DFT results

- tetragonal RbK₃(O₂)₄ in No. 139: DFT-r2SCAN mean atomic volume 19 A^3/atom
- orthorhombic Cs₈Bi₂Te in No. 71: r²SCAN+rVV10 mean atomic volume 51 A^3/atom
- tetragonal CaRuAs₂ in No. 129: DFT-r2SCAN mean atomic volume 20 A^3/atom
- K2Pb3I8 in C2/m: r²SCAN+rVV10 mean atomic volume 46 A^3/atom
- monoclinic La₅Sb₂ in No. 15: r²SCAN+rVV10 mean atomic volume 34 A^3/atom
- rhombohedral AlIrF₆ in No. 148: DFT-r2SCAN mean atomic volume 11 A^3/atom
- orthorhombic ErCoGe₂ in No. 63: DFT-r2SCAN mean atomic volume 17 A^3/atom
- tetragonal Mg₃Rh₄Sn in No. 123: DFT-r2SCAN mean atomic volume 15 A^3/atom
- orthorhombic Mg₂AuAs in No. 38: DFT-r2SCAN mean atomic volume 19 A^3/atom
- tetragonal Ni₂AgGa₂ in No. 127: DFT-r2SCAN mean atomic volume 13 A^3/atom
- monoclinic Ba₃Sr₂Ca₂ in No. 12: DFT-r2SCAN mean atomic volume 56 A^3/atom
- trigonal CsLiPtCl₆ in No. 149: r²SCAN+rVV10 mean atomic volume 30 A^3/atom
- orthorhombic V₃Fe₄Al in No. 47: DFT-r2SCAN mean atomic volume 13 A^3/atom
- monoclinic Ba₆SrCa₅ in No. 12: DFT-r2SCAN mean atomic volume 56 A^3/atom
- Ta3Nb in Fm-3m: DFT-r2SCAN mean atomic volume 18 A^3/atom
- orthorhombic Nb₁₁Mo in No. 65: DFT-r2SCAN mean atomic volume 18 A^3/atom
- monoclinic CsAcPdO₃ in No. 12: DFT-r2SCAN mean atomic volume 19 A^3/atom
- rhombohedral K₃SnBr₆ in No. 148: r²SCAN+rVV10 mean atomic volume 37 A^3/atom
- tetragonal NiCu₄ in No. 139: DFT-r2SCAN mean atomic volume 11 A^3/atom
- tetragonal NaPu₄Br₁₀ in No. 87: r²SCAN+rVV10 mean atomic volume 31 A^3/atom
- LiBaFeF6 in P312: r²SCAN+U mean atomic volume 15 A^3/atom
- rhombohedral PtCdSn in No. 166: DFT-r2SCAN mean atomic volume 22 A^3/atom
- Zr2Co2In in P4/mbm: DFT-r2SCAN mean atomic volume 17 A^3/atom
- tetragonal La₂MgRh₃As₄ in No. 115: DFT-r2SCAN mean atomic volume 19 A^3/atom